compound & symmetry & case & theory & remark & result \\
\hline
ordered Mg$_{0.25}$Cd$_{0.25}$Zn$_{0.5}$O & Cm & (010) facet, 5.0 Å slab & PBEsol & - & mean distance to the closest neighbouring atom 1.933 Å; z$_{max}$ − z$_{min}$ of the slab's atomic positions 3.576 Å; closest atom–atom distance 1.862 Å \\
GeAsSe & Pnna & ultrathin sheet, 3-layer & PBE+D3(BJ) & - & mean distance to the closest neighbouring atom 2.411 Å; z$_{max}$ − z$_{min}$ of the atomic positions 15.01 Å; mean interlayer distance 5.810 Å \\
corundum-type Ga$_2$O$_3$ & - & (0001) facet, 9.0 Å slab & PBEsol & - & mean distance to the closest neighbouring atom 1.879 Å; z$_{max}$ − z$_{min}$ of the slab's atomic positions 6.853 Å; closest atom–atom distance 1.780 Å \\
YRuBi & F-43m & (110) facet, 9.4 Å slab & PBE & - & mean distance to the closest neighbouring atom 2.729 Å; z$_{max}$ − z$_{min}$ of the slab's atomic positions 6.978 Å; closest atom–atom distance 2.687 Å \\
ordered Mg$_{0.5}$Zn$_{0.5}$O & R-3m & (11-20) facet, 7.5 Å slab & PBEsol & - & mean distance to the closest neighbouring atom 2.034 Å; z$_{max}$ − z$_{min}$ of the slab's atomic positions 5.933 Å; closest atom–atom distance 1.994 Å \\
BaFe2S3 & Cmcm & (110) surface, 19.8 Å film & PBEsol & doubtful & mean distance to the closest neighbouring atom 2.312 Å; z$_{max}$ − z$_{min}$ of the slab's atomic positions 18.68 Å; closest atom–atom distance 2.134 Å \\
3R-GaSe & - & ultrathin sheet, 2-layer & PBE+D3(BJ) & - & mean distance to the closest neighbouring atom 2.468 Å; z$_{max}$ − z$_{min}$ of the atomic positions 12.79 Å; mean interlayer distance 7.962 Å \\
NaScSTe & R3m & (11-20) facet, 6.0 Å slab & PBE & - & mean distance to the closest neighbouring atom 2.643 Å; z$_{max}$ − z$_{min}$ of the slab's atomic positions 4.742 Å; closest atom–atom distance 2.428 Å \\